We ran HSEsol on substitutional Zn on the Ga site paired with substitutional Cl on the O site in beta-gallium sesquioxide in C2/m, monoclinic (minimum-energy configuration at every charge state) (remark: not checked against measurements) and found that its relaxation volume (charge +2, Fermi level at the valence band top) is 11.5 Å³, its relaxation volume (charge +2, Fermi level at the conduction band bottom) is 25.7 Å³, its slope of the formation energy with tensile biaxial strain in the (001) plane (charge +2, Fermi level at the valence band top) is -124 meV/% and its slope of the formation energy with tensile strain under uniaxial stress along [100] (charge +2, Fermi level at the valence band top) is 32 meV/%.